DFT results

With DFT (PBEsol), we obtain for Cd2YAsO6 (R3, #146) a hole effective mass mh* harmonically averaged over directions of 2.679 m_e, a GH of 71.39 GPa, a Young's modulus (Voigt–Reuss–Hill average) of 186.2 GPa, a stiffness matrix element C11 of 298.9 GPa and a stiffness matrix element C12 of 135.6 GPa.
Calculations on Rb2MgCdAs2 (P-4m2, #115) with DFT (LDA) yield a stiffness matrix element C13 of 15.36 GPa, a stiffness matrix element C33 of 38.72 GPa, a stiffness matrix element C44 of 6.57 GPa, a Hill-averaged Poisson ratio of 0.282, a polycrystalline longitudinal sound velocity of 3.181 km s⁻¹ and a transverse wave speed cT in a polycrystalline solid of 1.753 km s⁻¹.
Calculations on Hf2ZrIr6Pt3 (C2/m, #12) (biaxial ε∥ = +0.75%, (001) plane) with HSEsol yield a computed VBM–CBM gap of 0.00 eV.
Calculations on SnPbGe4 (Cm, #8) with DFT (PBEsol) yield a density of 6.231 g/cc, a mean nearest-neighbour (NN) spacing of 2.547 Å, an average nearest-neighbor distance around Sn (CN = 4) of 2.761 Å and an average nearest-neighbor distance around Pb (CN = 4) of 2.800 Å.
With MACE-MPA-0 (machine-learned potential), we obtain for TiTaGaC (P-3m1, #164) (biaxial ε∥ = -1.5%, (0001) plane) a V/N of 13.9 Å³ per atom.
Calculations on VGa (Cmcm, #63) with DFT (LDA) yield a V/N of 13.4 Å³ per atom.
Calculations on Sr2CaSe3 (P-3m1, #164) with DFT (r2SCAN) (remark: without LO-TO splitting) yield a top zone-centre optical mode of 232 1/cm.
With DFT (LDA), we obtain for YVO4 (Cmcm, #63) a computed VBM–CBM gap of 3.32 eV. Measurements on YVO4 (I41/amd) find a band gap of 3.7 eV (host lattice of activated phosphor).
With DFT (r2SCAN), we obtain for CsOsF6 (R-3m, #166) (shear strain of +2.4% between the [1-100] and [11-20] directions) a lowest zone-center optical phonon frequency (negative if imaginary) of -38.70 1/cm.
Calculations on RhCuTe4 (P2/m, #10) (+0.8% [100] uniaxial strain) with HSEsol yield a computed VBM–CBM gap of 0.00 eV.
Calculations on CsNaCdO2 (C2/m, #12) with r2SCAN+D3(BJ)-ATM (remark: doubtful: it includes the strain energy of another functional's geometry) yield a formation energy from the elements of -1.33 eV per atom.
With PET-MAD-S 1.6 (machine-learned potential), we obtain for Al2Ge2Se3S (Fmm2, #42) a formation energy from the elements of -0.59 eV per atom.
Calculations on Pt4Pb (I4/m, #87) with HSE12s yield a D(E) averaged from about 0.2 eV below to about 0.2 eV above EF of 0.486 states/eV per atom, a stiffness matrix element C11 of 237.4 GPa, a stiffness matrix element C12 of 207.6 GPa, a stiffness matrix element C13 of 193.2 GPa, a stiffness matrix element C33 of 220.7 GPa and a stiffness matrix element C44 of 7.50 GPa.
With hybrid DFT (HSE06), we obtain for Hf2ZnN (P6_3/mmc, #194) a lowest zone-center optical phonon frequency (negative if imaginary) of 47.84 1/cm.
With DFT (r2SCAN), we obtain for Hf2CSe (R-3m, #166) a V/N of 16.1 Å³ per atom.
With rev-vdW-DF2, we obtain for Cu3Sn (Pm-3m, #221) a D(E) averaged from about 0.2 eV below to about 0.2 eV above EF of 0.298 states/eV per atom and an average vF of 10.74 10⁵ m/s.
Calculations on LaGaSi2 (P-3m1, #164) with hybrid DFT (HSE06) yield a V/N of 21.6 Å³ per atom.
With PET-OMat-S (machine-learned potential), we obtain for MnCo3Ga4 (P4/mmm, #123) a B0 of 148 GPa.
Calculations on RbScO2 (P6_3/mmc, #194) (at a pressure of 3 GPa) with hybrid DFT (HSE06) yield a computed VBM–CBM gap of 5.10 eV.
Calculations on K3GeSe3 (C2/m, #12) (biaxial ε∥ = -2.4%, (010) plane) with DFT (r2SCAN) (remark: without LO-TO splitting) yield a top zone-centre optical mode of 303 1/cm.
Calculations on GaAlBP3 (P3m1) (+1.5% biaxial strain in the (0001) plane, other dimensions held) with GW (G₀W₀@HSE06) yield a computed minimum direct band gap of 2.099 eV.
Calculations on HfSiC2 (P6_3mc, #186) with DFT (PBEsol) yield a lowest zone-center optical phonon frequency (negative if imaginary) of 45.76 1/cm.
With DFT (PBEsol), we obtain for CsScS2 (P6_3/mmc, #194) a lowest zone-center optical phonon frequency (negative if imaginary) of 50.34 1/cm, an average lattice thermal conductivity at 300 K of 3.911 W/(m·K), a phonon thermal conductivity perpendicular to the c-axis at 300 K of 4.416 W/(m·K), a κL,c(300 K) of 2.902 W/(m·K), a directionally averaged lattice thermal conductivity at 300 K without isotope scattering of 3.918 W/(m·K) and an average electronic part of the relative permittivity of 6.162.
With DFT (r2SCAN), we obtain for LaRu2SiAs (I4mm) (at 4 GPa) a D(E) averaged from about 0.2 eV below to about 0.2 eV above EF of 0.414 states/eV per atom.
With DFT (PBEsol), we obtain for SrPbSn2O6 (R3, #146) (+1.6% [0001] uniaxial strain) a computed minimum direct band gap of 2.703 eV.
Calculations on TiTeS (Cm) with rVV10 (remark: doubtful: the cell and its end members may not have kept one structure) yield a mixing energy relative to TiTe2 and TiS2 in the R3m structure of -23.04 meV/atom.
With DFT (PBEsol), we obtain for Lu2TaNbO8 (I-4) a hole effective mass mh* harmonically averaged over directions of 1.902 m_e and a maximum phonon frequency at Γ (simulation cell) of 797.2 1/cm.
With hybrid DFT (HSE06), we obtain for W2B (I4/mcm, #140) a D(E) averaged from about 0.2 eV below to about 0.2 eV above EF of 0.432 states/eV per atom.
With hybrid DFT (HSE06), we obtain for Al2B3N5 (I-4m2, #119) (at a pressure of 2.5 GPa) a volumetric strain of -0.802 %.
Calculations on LiNbPtCd (F-43m, #216) with LC-ωPBE yield a lowest zone-center optical phonon frequency (negative if imaginary) of 188.1 1/cm.
With hybrid DFT (HSE06), we obtain for Cu2SiSe3 (Cc) (remark: without LO-TO splitting) a top zone-centre optical mode of 451 1/cm.
With DFT (PBEsol), we obtain for Pd3Zn (I4/mmm, #139) a D(E) averaged from about 0.2 eV below to about 0.2 eV above EF of 0.867 states/eV per atom and an average vF of 2.775 10⁵ m/s.